Calculated properties

PET-OMat-S (machine-learned potential) gives Li₂HgSe₂ (I4/mmm) a formation enthalpy of -0.73 eV per atom. HSE predicts that Ca₃La₃Rh₃PdPt₂ (C2) has a formation enthalpy of -0.87 eV per atom. WC predicts that NiAg₈ (I4/mmm) has a formation enthalpy of 0.09 eV per atom. WC predicts that CaScTaPt₂ (I4̄m2) has a formation enthalpy of -0.71 eV per atom. PET-MAD-S 1.6 (machine-learned potential) gives BaRaPb2F8 (P4/mmm) a formation enthalpy of -3.38 eV per atom. GGA-PBEsol gives CaBr₂Cl₂ (P1̄) a formation enthalpy of -1.46 eV per atom. GGA-PBEsol gives KLiSe (Pnma) a formation enthalpy of -1.18 eV per atom. r2SCAN+rVV10 gives IrNiSn₄ (R3̄m) a formation enthalpy of -0.24 eV per atom. GGA-PBEsol gives TaWN₂ (P31m) a formation enthalpy of -0.75 eV per atom. MACE-MPA-0 (machine-learned potential) predicts that MgBi₂ZrO₆ (R3̄) has a formation enthalpy of -2.25 eV per atom. GGA-PBEsol predicts that Cu3AlNi2O6 (C2/m) (remark: doubtful: it relaxed to a cell whose proportions differ from the given one's by over 8%) has a formation enthalpy of -1.19 eV per atom. r2SCAN+rVV10 predicts that Mn₃Fe₅ (R32) has a formation enthalpy of 0.23 eV per atom. r²SCAN gives VMoTaO6 (P42nm) (remark: not the ground state) a formation enthalpy of -2.61 eV per atom. HSE gives Be₃Hg₂ZnS₆ (P3m1) a formation enthalpy of -0.71 eV per atom. MACE-MPA-0 (machine-learned potential) gives ordered Zn₀.₂₅Hg₀.₇₅Te (R3m) a formation enthalpy of -0.25 eV per atom. PET-OMat-S (machine-learned potential) gives ZrTiN2 (R-3m) a formation enthalpy of -1.75 eV per atom.